Calculated properties

[optB88-vdW//rev-vdW-DF2] the reaction O3* → O2* + O* on Ir(111) precovered with 1.2 (MeCp) per nm², 1.61 nm² cell (remark: not checked against measurements; an adsorbed state may be short-lived; it may split as it lands): ΔE of reaction with adsorbates at infinite separation = -2.13 eV
[r²SCAN+rVV10] amorphous SiO2 with 4.1 OH per nm², reaction O-H* + Si(nBu)(OH)3 → O-Si(nBu)(OH)2* + H2O (Si(nBu)(OH)3 = butyltrihydroxysilane), 1.45 nm² cell (remark: one patch of a glass that a learned potential made; the slab has a lower form): q_B(reacting H, TS) from Bader charge analysis = 0.66 e, q_B(reacting Si, TS) from Bader charge analysis = 3.20 e
[HSE06 on r²SCAN geometries] amorphous InGaO_x (In/Ga = 1/2), In atom (bonded to 6 O at 2.13 to 2.31 Å), defect-free, quenched sample 1 (remark: such values missed their lab check, which had only other elements; a learned potential made the glass; the sign means little, as η is near 1): quadrupole coupling constant C_Q of ¹¹⁵In = 163 MHz
[r2SCAN] sinoite (Si2ON2), Au_i (remark: the spin is unsure; a lower state may be missing): number of singly occupied orbitals in the +2 charge state = 1, number of singly occupied orbitals in the +1 charge state = 0.0, number of singly occupied orbitals in the 0 charge state = 1, number of singly occupied orbitals in the -1 charge state = 0.0, Au site-projected magnetic moment inside the PAW augmentation sphere, defect charge +2 = 0.35 μ_B, Au site-projected magnetic moment inside the PAW augmentation sphere, defect charge 0 = 0.37 μ_B
[r²SCAN-D4//ωB97X-D3(BJ)] the gas-phase dissociative ionization e⁻ + Fe(CO)4(SMe2) → Fe(CO)3(SMe2) + CO⁺ + 2 e⁻ (remark: not checked against measurements; the double hybrid and the other functionals disagree; a ground state's spin is unsure): thermodynamic threshold (T = 0 K) = 15.53 eV
[RPBE-D3//r²SCAN+rVV10] AsH3 adsorbed on Si0.5Ge0.5(100)-(2×1), with one Cl on each dimer atom, coverage 0.82 per nm², intact (remark: not checked against measurements; one random arrangement of the alloy): adsorbate binding energy E_b (more negative = stronger binding) = -0.16 eV
[PBEsol on HSE06 geometries] rutile GeO2, V_Ge, charge -1, spin 1/2, about Cs symmetry, nucleus: O with 2 Ge at 1.76 to 1.77 Å, 2.24 Å from the atom with the most spin, mean of 2 alike (remark: the state is in doubt): ¹⁷O isotropic hyperfine coupling constant = -51.4 MHz, ¹⁷O dipolar hyperfine coupling T (A∥ = a_iso + 2T) = -10.4 MHz, oxygen-17 quadrupole coupling constant (QCC) = -6.34 MHz, integrated spin magnetization in the atom's Voronoi volume = 0.066 electrons
[r²SCAN+rVV10] one silver atom on free-standing monolayer 1H-WS2 with a vacancy of one tungsten and three of its sulfur neighbours (cut from the upper face), where it lands from above: Q_B(Ag) = 0.20 e, Hirshfeld magnetic moment of Ag = 0.02 μ_B, net spin moment = 1 μ_B, shortest silver–sulfur distance = 2.54 Å, shortest silver–tungsten distance = 2.74 Å
[scalar-relativistic LDA] an isolated pair of neutral I and W atoms, lowest electronic state found, relative to the separate atoms (remark: not checked against measurements): interaction energy ΔE_int at 0.9 Å = 477.5 eV, interaction energy ΔE_int at 1 Å = 304.8 eV, interaction energy ΔE_int at 1.1 Å = 197.7 eV
[HSE06-D3//r²SCAN+rVV10] SiCl4 on fluorinated monoclinic HfO2(-111) with 18.3 F/nm², coverage 0.76 per nm², intact (remark: not checked against measurements; the surface is metastable, as it has a lower form): adsorbate binding energy E_b (more negative = stronger binding) = -0.58 eV
[ωB97M-V/SMD//B3LYP-D4] H3PO4-induced rupture of the Zn–O bond of Zn(OH)(H2O)2–OSn(OH)3 in aqueous medium (cluster representing an oxide of In, Ga, Zn or Sn, like IGZO or ITO), 3 further explicit waters, etchant at 1 mol/L, a path on which the metal first binds the new group (remark: this method missed its lab check; the metal has fewer neighbors than in many solids, so may react far more easily than its film; the metal may hold too few waters; ωB97M-V's barriers on metals are below measured ones; forms with a further bridge, which can be much lower, were left out): effective activation Gibbs energy at 25 °C (maximum rise above the lowest preceding minimum, reactants included) = 14.1 kJ/mol, per-bond log10 TST rate (rate in s⁻¹) for 1 M etchant at T = 25 °C = 10.3
[HSE06 ΔSCF on r²SCAN+rVV10 geometries] a-InGaZnO4 with OH coverage of 6.9 nm⁻², C atom (bonded to 3 H and Zn; one of 2 alike) of intact adsorbed ZnMe2, coverage 0.86 per nm² (remark: its lab check passed, but had no case like this; one small patch, and a learned potential made the glass; the surface is metastable, as it has a lower form): C 1s core ionization energy (relative to the vacuum level of the surface with no adsorbate, calibrated using one experimental peak) = 288.11 eV